Q: What does r2SCAN+rVV10 give for triclinic C12H10I3N2Sb in P-1?
A: The bulk-to-shear modulus ratio is 2.22, the longitudinal acoustic velocity is 3.05 km s⁻¹, the transverse sound velocity is 1.62 km s⁻¹, the average sound speed v_avg is 1.81 km s⁻¹, the Debye temperature is 220 K and the minimum phonon thermal conductivity is 0.58 W/m-K.

Task: estimate the DFT-r2SCAN result for tetragonal SrAu2S4 in I4_1/a.
Answer: electric field gradient Vzz at Sr 0.91 ×10²¹ V/m², η of the EFG at Sr 0.00, modulus of the strontium nuclear quadrupole coupling e²Qq/h 6.67 MHz, highest Sr NQR frequency 1.11 MHz, electric field gradient Vzz at S -17.6 ×10²¹ V/m² and η of the EFG at S 0.72

Q: What does DFT-r2SCAN give for rhombohedral Gd2O3 in R-3c?
A: The ⟨V_Bader⟩(Gd) is 15.2 Å^3 and the ⟨V_Bader⟩(O) is 15.4 Å^3.

Task: estimate the r2SCAN shifted to the HSE06 gap result for YAl3C3 in P63/mmc.
Answer: refractive index n (λ → ∞) 3.03, electronic dielectric constant 9.18, n at 589 nm 3.73, Δn(λ → ∞) 0.143, birefringence value (Δn) at λ = 589 nm 0.735 and optical absorption edge at 1 μm⁻¹ (direct transitions only) 1.75 eV

Q: What does DFT-r2SCAN give for x-Ca2SiO4?
A: The hole effective mass at 3° from the a axis is 9.1 m₀, the hole effective mass along b is 22 m₀ and the effective mass of holes at 3° to the ab-plane normal is 38 m₀.

Task: estimate the DFT-r2SCAN result for orthorhombic La2YNi2 in Cmmm.
Answer: electric field gradient Vzz at La 7.60 ×10²¹ V/m², η of the EFG at La 0.24, modulus of the lanthanum nuclear quadrupole coupling e²Qq/h 37.9 MHz, highest La NQR frequency 8.07 MHz, electric field gradient Vzz at Y -3.31 ×10²¹ V/m² and η of the EFG at Y 0.07

Q: What does DFT-r2SCAN give for triclinic SrBi6V4O20 in P-1?
A: The C44 is 43.7 GPa, the C55 is 36.7 GPa, the C66 is 24.5 GPa, the C14 is 0.8 GPa, the C15 is -24.3 GPa and the C16 is 0.4 GPa.

Q: What does DFT-r2SCAN give for orthorhombic Sc14ZrAl in Amm2?
A: The ⟨V_Bader⟩(Sc) is 21.1 Å^3, the ⟨V_Bader⟩(Zr) is 47.1 Å^3 and the ⟨V_Bader⟩(Al) is 37.0 Å^3.

Q: What does r2SCAN+U give for Na2Cu5Si4O14 in P-1?
A: The electric field gradient Vzz at Na is 1.08 ×10²¹ V/m², the η of the EFG at Na is 0.88, the modulus of the sodium nuclear quadrupole coupling e²Qq/h is 2.72 MHz and the highest Na NQR frequency is 1.53 MHz.

Task: estimate the DFT-r2SCAN result for orthorhombic CaRh3Ge6 in Cmcm.
Answer: average volume per atom 18.2 Å^3/atom

Q: What does DFT-r2SCAN give for Ag5Ga2Sn in Immm?
A: The spectral extent of optical hyperbolicity is 0.00 eV and the mean ε2 over 800–2500 nm (interband only, no Drude term) is 59.

Task: estimate the r2SCAN+U result for PbBi2Fe2TiO9 in Cmm2.
Answer: Bi 6p orbital occupancy per atom 1.3, bismuth 6p band centre (filled states only, valence band top at zero) -3.76 eV, Fe 3d orbital occupancy per atom 5.7, iron 3d band centre (filled states only, valence band top at zero) -5.51 eV, Ti 3d orbital occupancy per atom 1.9 and titanium 3d band centre (filled states only, valence band top at zero) -3.30 eV

Task: estimate the r2SCAN+rVV10 result for triclinic C16H20N6O8Zn in P-1.
Answer: theoretical Eg^dir 2.31 eV

Task: estimate the r2SCAN+rVV10 result for trigonal CaTi8Se16 in P-3m1.
Answer: average volume per atom 23.0 Å^3/atom

Task: estimate the DFT-r2SCAN result for trigonal YMg3Al8 in P3m1.
Answer: electric field gradient Vzz at Y 0.73 ×10²¹ V/m² and η of the EFG at Y 0.00

Q: What does DFT-r2SCAN give for monoclinic BaMg9Zn3 in C2/m?
A: The ε2 at 3 eV excluding the intraband (Drude) term is 6.4 and the ε2 at 5 eV excluding the intraband (Drude) term is 1.6.

Task: estimate the DFT-r2SCAN result for hexagonal Hf6RuAs2 in P-62m.
Answer: unscreened Drude plasma energy 3.33 eV, lowest principal unscreened plasma frequency 2.08 eV, lowest plasmon energy 19.18 eV, Q_LSP (−ε′/ε″) at 633 nm 0.05, solar absorptance αs (opaque) 43 % and visible light transmittance of a 10 nm film 23 %

Task: estimate the DFT-HSE06 result for tetragonal Ti4ON in I4_1md.
Answer: theoretical band gap Eg 0.00 eV

Q: What does r2SCAN+U give for trigonal Ba2YV2F11 in P3_2?
A: The energy separation to the next valence band of the same spin is 0.02 eV and the energy distance to the opposite-spin VBM is 0.00 eV.

Task: estimate the r2SCAN+rVV10 result for rhombohedral Ce2SI2 in R-3m.
Answer: average volume per atom 33.0 Å^3/atom

Q: What does r2SCAN+rVV10 give for C12H36I4O6S6Zn in R-3?
A: The O 2p orbital occupancy per atom is 4.9, the oxygen 2p band centre (filled states only, valence band top at zero) is -3.63 eV, the S 3p orbital occupancy per atom is 2.7, the sulfur 3p band centre (filled states only, valence band top at zero) is -4.95 eV, the I 5p orbital occupancy per atom is 5.3 and the iodine 5p band centre (filled states only, valence band top at zero) is -1.08 eV.

Q: What does GW (G0W0 from r2SCAN) give for cubic Rb2PdF6 in Fm-3m?
A: The theoretical Eg^dir is 6.64 eV, the renormalisation factor Z at the valence-band maximum is 0.78, the quasi-particle pole strength at the conduction band bottom is 0.80, the theoretical Eg^SOC is 6.56 eV and the theoretical SOC-corrected minimum direct gap is 6.56 eV.

Task: estimate the DFT-r2SCAN result for monoclinic Nb9Mo in P2_1/m.
Answer: closest Nb–Mo contact distance 2.77 Å and closest Nb–Nb contact distance 2.81 Å

Task: estimate the DFT-r2SCAN result for tetragonal CdZnO2 in I-42d.
Answer: closest Zn–O contact distance 1.97 Å and closest Cd–O contact distance 2.20 Å